{"compound": "Pb2Zn2S3Te", "space_group": "Amm2", "method": "SG4", "remark": "doubtful: the gap is so narrow that the bands may be inverted", "electron band mass [mₑ]": 0.38}
{"compound": "Ca3Sc2O6", "space_group": "I4/mmm", "method": "DFT-r2SCAN", "electron band mass [mₑ]": 1.51}
{"compound": "In2Ga4AlAs7", "space_group": "R3m", "method": "DFT-r2SCAN", "electron band mass [mₑ]": 0.04}
{"compound": "ZrMo2O8", "space_group": "P-3m1", "system": "+2% uniaxial strain along [11-20]", "method": "TM", "remark": "doubtful: the cells may differ in a second way, such as a distortion that only some of them made, so their differences needn't come from the stated change", "electron band mass [mₑ]": 1.00}
{"compound": "Tl2O2ClBr", "space_group": "Pmm2", "method": "rev-vdW-DF2", "electron band mass [mₑ]": 0.20}
{"compound": "Cs3AsS4", "space_group": "I-43m", "method": "DFT-r2SCAN", "remark": "doubtful", "electron band mass [mₑ]": 0.74}
{"compound": "Sr2YNbO6", "space_group": "P21/c", "system": "at 8 GPa", "method": "DFT-PBEsol", "electron band mass [mₑ]": 0.80}
{"compound": "BiMoN3", "space_group": "Ama2", "system": "+2% uniaxial strain along [100]", "method": "vdW-DF3-opt2", "electron band mass [mₑ]": 0.37}
{"compound": "Pb4Hf3O10", "space_group": "I4/mmm", "system": "on the lattice of Ba4Hf3O10", "method": "LAK", "electron band mass [mₑ]": 0.44}
{"compound": "tin monoxide", "space_group": "I4/m", "system": "-2.4% biaxial strain in the (100) plane", "method": "r2SCAN+rVV10", "electron band mass [mₑ]": 0.51}
{"compound": "NaCl3", "space_group": "R-3m", "system": "-0.5% uniaxial strain along [1-100]", "method": "DFT-PBEsol", "electron band mass [mₑ]": 0.72}
{"compound": "Ga2O2ClBr", "space_group": "Pmm2", "method": "rev-vdW-DF2", "electron band mass [mₑ]": 0.29}